1. cubic BP, B antisite on the P site (B_{P}): HSE06 (remark: further charges may be stable) transition level above valence band (0/-1) 0.56 eV, transition level below conduction band (0/-1) 1.41 eV, transition level above valence band (-1/-2) 1.04 eV, transition level below conduction band (-1/-2) 0.93 eV
2. Zn3InGaO6 [R3m], Fe on Zn's site, site 3a at 0 0 0.12: r2SCAN with HSE06 band edges (remark: further charges may be stable) transition level above valence band (+2/+1) 0.38 eV
3. orthorhombic NaW2O5(AsO4) [P212121, no. 19], missing As atom (v_{As}): r2SCAN with HSE06 band edges (remark: further charges may be stable) transition level above valence band (-1/-2) 2.02 eV, transition level below conduction band (-1/-2) 1.20 eV
4. orthorhombic Ba2OSe [Pmn21, no. 31], Co dopant on a Ba site (Co_{Ba}), site at 0 0.07 0, multiplicity 2, Wyckoff letter a: r2SCAN+rVV10 with HSE06 band edges (remark: further charges may be stable) transition level above valence band (+2/+1) 0.09 eV
5. Cs2RbGe2Br7 [C2/m], As on Ge's site: HSE06 (remark: further charges may be stable) transition level above valence band (+1/-1) 0.96 eV, transition level below conduction band (+1/-1) 0.81 eV
6. sanmartinite (ZnWO4), interstitial Zn (Zn_{i}): HSE06 (remark: further charges may be stable) transition level above valence band (+1/0) 3.94 eV, transition level below conduction band (+1/0) 0.45 eV
7. cubic SiAs4Se8 [F-43m, no. 216], missing Se atom (v_{Se}), Wyckoff 16e, x = 0.62, y = 0.62, z = 0.62: HSE06 (remark: further charges may be stable) transition level above valence band (+2/0) 0.38 eV, transition level below conduction band (+2/0) 0.65 eV
8. trigonal Te [P3121, no. 152], interstitial Cu atom (Cu_{i}): HSE06 transition level above valence band (+1/0) 0.60 eV
9. BeCdSn2As4 [I-4], interstitial H: HSE06 transition level above valence band (+1/-1) 0.70 eV, transition level below conduction band (+1/-1) 0.14 eV
10. half-Heusler ZrRhSb, N dopant on a Sb site (N_{Sb}): r2SCAN with HSE06 band edges transition level above valence band (-3/-4) 1.26 eV, transition level below conduction band (-3/-4) 0.28 eV
11. 3C-SiC, interstitial B atom (B_{i}): HSE06 (remark: further charges may be stable) transition level above valence band (+3/+2) 1.40 eV, transition level below conduction band (+3/+2) 0.83 eV, transition level above valence band (+2/+1) 1.60 eV, transition level below conduction band (+2/+1) 0.63 eV, transition level above valence band (+1/0) 2.19 eV, transition level below conduction band (+1/0) 0.04 eV
12. monoclinic Ge2SiAs3 [C2/m, no. 12], interstitial H atom (H_{i}): HSE06 transition level above valence band (+1/-1) 0.67 eV, transition level below conduction band (+1/-1) 0.43 eV
13. rhombohedral LaAlO3 [R-3c, no. 167], N dopant on an O site next to a Si dopant on an Al site (N_{O}–Si_{Al}): HSE06 (remark: N_O–Si_Al(+5) may not be converged) transition level above valence band (+5/+4) 0.21 eV, transition level below conduction band (+5/+4) 5.25 eV
14. monoclinic BaSc2Si3O10 [P21/m, no. 11], missing Ba atom (v_{Ba}): HSE06 (remark: further charges may be stable) transition level above valence band (+2/+1) 0.70 eV, transition level above valence band (+1/0) 0.91 eV
15. diamond-cubic Ge [Fd-3m], Ga on Ge's site next to In on Ge's site: HSE06 transition level above valence band (0/-1) 0.14 eV, transition level below conduction band (0/-1) 0.61 eV, transition level above valence band (-1/-2) 0.38 eV, transition level below conduction band (-1/-2) 0.36 eV
16. monoclinic BaIn2O4 [P21/m, no. 11], missing In atom (v_{In}), Wyckoff 2e, x = 0.84, y = 0.25, z = 0.89: HSE06 transition level above valence band (+2/+1) 0.53 eV, transition level below conduction band (+2/+1) 3.17 eV, transition level above valence band (+1/0) 0.84 eV, transition level below conduction band (+1/0) 2.86 eV
17. monoclinic As2TeSe2 [C2/m, no. 12], F dopant on a Se site (F_{Se}), 4i site at (0.14, 0, 0.97): r2SCAN+rVV10 with HSE06 band edges transition level above valence band (+1/-1) 0.85 eV, transition level below conduction band (+1/-1) 0.15 eV
18. hexagonal K6Na3GaSb4 [P63/mmc, no. 194], Na antisite on the Ga site (Na_{Ga}): HSE06 transition level above valence band (+1/0) 0.34 eV, transition level below conduction band (+1/0) 1.04 eV, transition level above valence band (0/-1) 0.50 eV, transition level below conduction band (0/-1) 0.88 eV, transition level above valence band (-1/-2) 1.27 eV, transition level below conduction band (-1/-2) 0.10 eV
19. a-Si4N2O5, C dopant on a N site (C_{N}), ⟨…⟩ over sites: r²SCAN (remark: the same calculation in HSE06 failed its lab check in oxides; a learned potential made the glass) transition level above valence band (+2/+1) -0.73 eV, transition level above valence band (+1/0) 0.03 eV, transition level above valence band (0/-1) 1.99 eV, transition level above valence band (+2/0) -0.35 eV
20. α-GeTe [R3m], B on Ge's site: DD-RSH-CAM transition level above valence band (+1/0) 0.35 eV, transition level below conduction band (+1/0) 0.21 eV, transition level above valence band (0/-1) 0.53 eV, transition level below conduction band (0/-1) 0.03 eV
21. a-WO3, interstitial H atom (H_{i}), ⟨…⟩ over sites: HSE06 (remark: this method failed its lab check; a learned potential made the glass; the carrier often lies away from the defect) transition level above valence band (+1/0) 3.42 eV, transition level below conduction band (+1/0) 0.35 eV, transition level above valence band (0/-1) 3.50 eV, transition level below conduction band (0/-1) 0.26 eV, transition level above valence band (+1/-1) 3.46 eV, transition level below conduction band (+1/-1) 0.31 eV
22. tetragonal Ca3SnTe4 [P4/mmm, no. 123], missing Te atom (v_{Te}), Wyckoff 1d, x = 0.5, y = 0.5, z = 0.5: HSE06 transition level above valence band (-1/-2) 0.96 eV, transition level below conduction band (-1/-2) 0.01 eV
23. CuZn2AlS4 [I-42m], Cu-site Dy: r2SCAN with HSE06 band edges (remark: further charges may be stable; 4f levels left out) transition level above valence band (+2/0) 2.21 eV, transition level below conduction band (+2/0) 0.87 eV
24. orthorhombic Mg8B5N10I [Imma, no. 74], C dopant on a N site (C_{N}), 16j, frac. coords. 0.14 0.12 0.1: DD-RSH-CAM transition level above valence band (+1/0) 1.51 eV, transition level below conduction band (+1/0) 3.86 eV